## regular carbon-carbon bond close to the polar-face 4H-SiC/SiO2 interface in model 4, 1.1 Å into the 4H-SiC from interface 1, the Si face, (0001), of 4H-SiC against SiO2, total charge 0, reaction: C-C + NH3 → C-NH2 + H-C
HSE06 + transition-state theory with a kT/h prefactor results
remark: one path at one site in one model; not checked against measurements
order of magnitude, log10(k/s⁻¹), of the forward rate with zero-point vibrational energy correction at 125 °C: -28.7
order of magnitude, log10(k/s⁻¹), of the forward rate with zero-point vibrational energy correction at 400 °C: -11.5
log10 k_−1 (k_−1 in s⁻¹, reverse step, ZPE-corrected) at 125 °C: -13.7
log10 k_−1 (k_−1 in s⁻¹, reverse step, ZPE-corrected) at 400 °C: -2.6